Ta7Mo (Cmmm), -2.4% biaxial strain in the (010) plane, other dimensions held by PBEsol => near-Fermi-level density of states (DOS, window half-width ≈ 0.2 eV) 1.085 states/eV per atom, E_strained − E_unstrained 31.25 meV per atom, average in-plane stress (tensile positive) -12.82 GPa
HfNiRhIn (F-43m) by PBEsol => near-Fermi-level density of states (DOS, window half-width ≈ 0.2 eV) 0.667 states/eV per atom, average electron speed at the Fermi level 4.179 10⁵ m/s, Voigt–Reuss–Hill shear modulus 46.43 GPa, Hill-averaged Young's modulus 128.1 GPa, C11 203.4 GPa, C12 163.3 GPa
NiAs-type chromium monotelluride by r2SCAN => near-Fermi-level density of states (DOS, window half-width ≈ 0.2 eV) 0.363 states/eV per atom, spin polarization P close to the Fermi level 99.83 %, largest local magnetic moment (spin contribution) 3.995 μ_B [measured: ordered moment 2.45 μB (NiAs type, for Cr)]
monoclinic Pd4InGaAl4 (C2/m, #12) by r²SCAN+SOC => near-Fermi-level density of states (DOS, window half-width ≈ 0.2 eV) 0.239 states/eV per atom